Computed values

compound & symmetry & system & method & remark & result \\
\hline
formation of [Sn(C$_2$H$_4$NO$_2$)(H$_2$O)$_2$]⁺ from [Sn(H$_2$O)$_5$]²⁺ and C$_2$H$_4$NO$_2$⁻ with release of 3 H$_2$O in aqueous solution & - & ligand, in any protonation state: glycinate & ωB97M-V/C-PCM//B3LYP-D4 with no outer waters & the same calculation in ωB97M-V/SMD missed its lab check & lg K for complex formation at 25 °C 22.9 \\
monoclinic As$_2$Se$_3$ & - & Zn$_{i}$ defect & DD-RSH-CAM & - & shortest Zn–Se bond length, q = +2 2.60 Å; shortest Zn–As bond length, q = 0 2.48 Å \\
one additional O atom incorporated in an amorphous TiSi matrix & - & in one cell, at the highest saddle of the easiest endless path, with nearby atoms Si 1.71, Ti 1.95, Ti 2.25, Ti 2.26, Ti 2.47 Å away & DFT (r2SCAN) & a learned potential made the glass; no mode is imaginary here, as the unstable one also moves the host & wavenumber of the lowest of three localised oxygen modes in a rigid host 169 cm^-1; O vibrational frequency (host atoms fixed, middle of three modes) 236 cm^-1; highest of the three normal-mode frequencies of oxygen in a rigid host 630 cm^-1 \\
amorphous SiO$_2$ film surface with an areal OH density of 4.1/nm² & - & reaction O-H* + Hf(OiPr)4 → O-Hf(OiPr)3* + iPrOH (Hf(OiPr)4 = tetraisopropoxohafnium) at a full inhibitor layer of (dimethylamino)trimethylsilane (bound by SiMe3(NMe2) + H* → SiC3H9* + C2H7N; 2.8 per nm²), 1.45 nm² cell, gas at 10 Pa & transition-state theory on ωB97M-V//r2SCAN+rVV10 & not checked against measurements; one patch of a glass that a learned potential made; the slab has a lower form; with estimated vibrations & log10 of the net rate per site in s⁻¹ at 150 °C, ignoring competing reactions -8.3; log10 of the net rate per site in s⁻¹ at 250 °C, ignoring competing reactions -8.0; log10 of the net rate per site in s⁻¹ at 350 °C, ignoring competing reactions -7.7 \\
initially clean Al(111) after adsorption of 7.3 N atoms per nm² & - & reaction N(g) → N(surface), 0.83 nm² cell & r2SCAN+rVV10 & this method missed its lab check; a rebuilt layer, which a real surface needn't reach & avg. reaction energy, zero to current coverage -6.58 eV \\
Ni3Si & Pm-3m & interstitial C, most stable site, C next to 6 Ni & DFT (r2SCAN) & rough, from a coarse k-mesh & defect relaxation volume 9.8 Å^3 \\
amorphous form of Ga$_2$O$_3$ & - & O atom (bonded to 3 Ga; 3.06 Å from the defect) (the higher in coupling of 2 such) at an O vacancy (charge 0; the missing O was bonded to 3 Ga; nearest metals Ga at 1.6 Å, Ga at 1.6 Å, Ga at 1.9 Å, Ga at 3.4 Å and Ga at 3.5 Å) & DFT (r2SCAN) & such values missed their lab check; a learned potential made the glass & ¹⁷O QCC (C_Q) 4.92 MHz; electric field gradient asymmetry parameter 0.72 \\
amorphous In-Ga-Zn-O (In:Ga:Zn = 3:1:2) & - & O atom (bonded to 3 In and 1 Zn at 1.94 to 2.26 Å), defect-free, quenched sample 7 & LAK on r2SCAN geometries & such values missed their lab check; a learned potential made the glass & ¹⁷O QCC (C_Q) -2.14 MHz \\
AlCl$_2$_ad → AlCl_ad + Cl_ad on Al-terminated γ-TiAl (110) & - & - & optB88-vdW//rev-vdW-DF2 & the same calculation in rev-vdW-DF2 missed its lab check & activation barrier relative to the adsorbed reactant 0.30 eV \\
gaseous LuCl & - & name: lutetium monochloride & binary-encounter-Bethe (BEB) theory on Hartree-Fock orbitals with an ωB97M-V threshold & not checked against measurements; Hartree-Fock's electronic state may differ from DFT's & total electron-impact ionization cross section Q$_{ion}$(50 eV) 8.12 Å²; total electron-impact ionization cross section Q$_{ion}$(70 eV) 8.16 Å²; total electron-impact ionization cross section Q$_{ion}$(100 eV) 7.70 Å²; total electron-impact ionization cross section Q$_{ion}$(200 eV) 6.04 Å²; total electron-impact ionization cross section Q$_{ion}$(500 eV) 3.75 Å²; total electron-impact ionization cross section Q$_{ion}$(1000 eV) 2.43 Å² \\
interstitial O in amorphous InGaZnO4 (cooled at 3 K/ps) & - & at a site where it rests at charge 0 as a peroxide ion, with O bonded to Ga at 2.06 Å, In at 2.37 Å, In at 2.44 Å, and O bonded to Ga at 1.86 Å, In at 2.44 Å & HSE06 (relaxed in HSE06) & a learned potential made the glass; not checked against measurements, and a related check on crystals missed; one site in one model; includes a lasting rearrangement of the glass & effective correlation energy U -0.96 eV \\
Pca2₁ ZrO$_2$ with 6.25% Ga on cation sites, compensated by vacancies on 1.56% of O sites & - & (111) film at +1% biaxial strain, one quasi-random Zr30Ga2O63 cell, single domain, axis 1 the long one and 3 along the polarization as counted from fluorite & DFT (LDA) & not checked against measurements & piezoelectric tensor component e$_{33}$ -1.24 C m⁻²; piezoelectric tensor component e$_{31}$ -0.54 C m⁻²; piezoelectric tensor component e$_{32}$ -1.69 C m⁻²; piezoelectric tensor component e$_{15}$ -0.10 C m⁻²; piezoelectric tensor component e$_{24}$ 1.09 C m⁻² \\
bare (100) face of TiN & - & reaction [C5H9O2]* + MoCl5 → Cl* + [C5H9O2]MoCl4* at a full inhibitor layer of pivalic acid (bound by tBuCOOH → C5H9O2* + ½ H2; 3.9 per nm²), 1.78 nm² cell, gas at 10 Pa & transition-state theory on rev-vdW-DF2//r2SCAN+rVV10 & not checked against measurements; each molecule is taken to wait as the bound ion; from a constrained structure, not a true saddle; the adsorbed precursor is ionized, so this holds only at about one per cell; the final products' energy is unknown; the reference layer relaxed to a lower form; with estimated vibrations & log10 of the net rate per site in s⁻¹ at 250 °C, ignoring competing reactions -29.7; log10 of the net rate per site in s⁻¹ at 400 °C, ignoring competing reactions -23.6; log10 of the net rate per site in s⁻¹ at 550 °C, ignoring competing reactions -19.7 \\
hydrolytic scission, facilitated by aqueous H$_3$PO$_4$, of the silicon–nitrogen bond in SiH$_3$-NHSiH$_3$ (a cluster representing hydrogen-rich nitride or polysilazane) & - & 3 further explicit waters, etchant at 1 mol/L, associative path & ωB97M-V/SMD//B3LYP-D4 & this method missed its lab check; ωB97M-V's Si-N barriers are far below those from measured etch rates & overall free-energy barrier ΔG‡ (25 °C, largest climb from the reactants or any earlier minimum) 50.3 kJ/mol; log10 k (Eyring, per bond, k in s⁻¹, 25 °C, 1 M etchant) 4.0; common logarithm of the per-bond second-order rate constant k$_2$ in L mol⁻¹ s⁻¹ (Eyring theory, 25 °C, infinite dilution) 4.0 \\
amorphous Al$_2$O$_3$ film surface with an areal OH density of 7.2/nm² & - & reaction C4H7O2* + H* → C3H8 + CO2* at a full inhibitor layer of butanoic acid (bound by nPrCOOH + OH* → C4H7O2* + H2O; 4.5 per nm²), 1.11 nm² cell & transition-state theory on optB88-vdW//r2SCAN+rVV10 & r2SCAN+rVV10 missed its lab check on layers' densities and losses; one patch of a glass that a learned potential made; the slab has a lower form; with estimated vibrations & log10 of the forward reaction rate constant in s⁻¹, T = 250 °C -9.4 \\
clean W(100) & - & one impact of a neutral 15 eV He atom, incident along the normal, on a line that passes 0.53 Å from W at the top and 1.73 Å from W 1.5 Å below the top, slab at 0 K, depths below the host's highest atom, negative above it & r2SCAN molecular dynamics & one trajectory, not a mean & nearest-neighbor distance d$_{NN}$ of the projectile at 14.3 fs 1.75 Å; nearest-neighbor distance d$_{NN}$ of the projectile at 16.9 fs 2.36 Å; nearest-neighbor distance d$_{NN}$ of the projectile at 22 fs 2.71 Å; nearest-neighbor distance d$_{NN}$ of the projectile at 24.5 fs 2.76 Å; nearest-neighbor distance d$_{NN}$ of the projectile at 27 fs 2.97 Å; nearest-neighbor distance d$_{NN}$ of the projectile at 32 fs 3.70 Å \\